First-principles data

## HfO2 (Pca21), Al on Hf's site next to Ta on Hf's site, in its lowest form at each charge
HSE06 hybrid DFT results
remark: the supercell may bias an open shell's anisotropy; not checked against measurements
Fermi level above E<sub>V</sub> at which the stable charge state changes between +1 and 0, for a hydrostatic volume change of -1.5%: 0.869 eV
Fermi level above E<sub>V</sub> at which the stable charge state changes between +1 and 0, for a hydrostatic volume change of +1.5%: 0.896 eV
Fermi level above E<sub>V</sub> at which the stable charge state changes between +1 and 0, with -2% biaxial strain in the (001) plane: 0.886 eV
Fermi level above E<sub>V</sub> at which the stable charge state changes between +1 and 0, with +2% biaxial strain in the (001) plane: 0.851 eV
thermodynamic transition level ε(+1/0) relative to the valence band maximum, uniaxial stress along [100] giving -1% strain: 0.892 eV
thermodynamic transition level ε(+1/0) relative to the valence band maximum, uniaxial stress along [100] giving +1% strain: 0.873 eV